Simulation summary

| compound | case | functional | remark | initial-state In 3d binding-energy shift from the perfect crystal (mean over 3 atoms 2.8 Å from the defect's centre) [eV] | initial-state P 2p binding-energy shift from the perfect crystal (mean over 3 atoms 3.0 Å from the defect's centre) [eV] | initial-state In 3d binding-energy shift from the perfect crystal (mean over 6 atoms 4.3 Å from the defect's centre) [eV] | initial-state P 2p binding-energy shift from the perfect crystal (mean over 3 atoms 5.1 Å from the defect's centre) [eV] |
|---|---|---|---|---|---|---|---|
| ZB indium(III) phosphide | N-vacancy pair (NP–VIn), in the q = -3 charge state | r²SCAN | such values missed their lab check, which had only other elements; one k-point can split like atoms by about 0.3 eV | -0.86 | -1.18 | -0.82 | -0.66 |